{"compound": "D022 VPt₃", "space_group": "No. 139", "system": "+1.2% biaxial strain in the (001) plane", "observed": "unstrained VPt3 (phase not stated): ordered moment 1 μB (for V, 1.7 K, atomically ordered)", "method": "r²SCAN", "density of states N(E) averaged over approximately EF ± 0.2 eV [states/eV per atom]": 0.803, "avg. Fermi velocity vF [10⁵ m/s]": 3.747, "electron spin polarization in an energy window around EF [%]": 47.29, "largest local spin magnetic moment μ_spin [μB]": 1.337}
{"compound": "YPtAu₄", "space_group": "No. 216", "method": "LDA (VWN)", "density of states N(E) averaged over approximately EF ± 0.2 eV [states/eV per atom]": 0.550}
{"compound": "Nb3Co2Mo2", "space_group": "R-3m", "method": "r2SCAN+rVV10", "density of states N(E) averaged over approximately EF ± 0.2 eV [states/eV per atom]": 0.784, "electron spin polarization in an energy window around EF [%]": 12.10, "largest local spin magnetic moment μ_spin [μB]": 1.818}
{"compound": "PbInN", "space_group": "No. 129", "method": "revTPSS", "density of states N(E) averaged over approximately EF ± 0.2 eV [states/eV per atom]": 0.340}
{"compound": "TaAu5", "space_group": "P4/mmm", "system": "-1.5% uniaxial strain along [100]", "method": "GGA-PBEsol", "density of states N(E) averaged over approximately EF ± 0.2 eV [states/eV per atom]": 0.461, "energy relative to the unstrained structure [meV per atom]": 1.196, "σ_uniaxial (tensile > 0) [GPa]": -1.421}
{"compound": "VZnBi", "space_group": "No. 139", "method": "rSCAN", "remark": "doubtful: the average over energy may be far from the value at the Fermi level itself, and can even change the other way", "density of states N(E) averaged over approximately EF ± 0.2 eV [states/eV per atom]": 0.653}
{"compound": "TaZnAl₂", "space_group": "No. 123", "method": "BEEF-vdW", "density of states N(E) averaged over approximately EF ± 0.2 eV [states/eV per atom]": 0.464, "avg. Fermi velocity vF [10⁵ m/s]": 5.862}
{"compound": "SbB₃N₂P₂", "space_group": "No. 156", "method": "GGA-PBEsol", "density of states N(E) averaged over approximately EF ± 0.2 eV [states/eV per atom]": 0.144}
{"compound": "Pd₄Ag₂ZnGa", "space_group": "No. 123", "method": "optB86b-vdW", "density of states N(E) averaged over approximately EF ± 0.2 eV [states/eV per atom]": 0.282}
{"compound": "SrPtCu₄", "space_group": "No. 187", "method": "GAM", "density of states N(E) averaged over approximately EF ± 0.2 eV [states/eV per atom]": 0.298}
{"compound": "Heusler MnCo₂Si", "space_group": "No. 225", "system": "+1.6% biaxial strain in the (001) plane, other dimensions held", "observed": "unstrained MnCo2Si (L21, Fm-3m): ordered moment 3.6 μB (for Mn)", "method": "GGA-PBEsol", "density of states N(E) averaged over approximately EF ± 0.2 eV [states/eV per atom]": 0.312, "avg. Fermi velocity vF [10⁵ m/s]": 5.030, "electron spin polarization in an energy window around EF [%]": 98.81, "largest local spin magnetic moment μ_spin [μB]": 2.967, "energy relative to the unstrained structure [meV per atom]": 8.668, "mean in-plane stress σ∥ (positive = tensile) [GPa]": 7.911}
{"compound": "NiIr₂Si₂", "space_group": "No. 164", "method": "HSE", "density of states N(E) averaged over approximately EF ± 0.2 eV [states/eV per atom]": 0.422}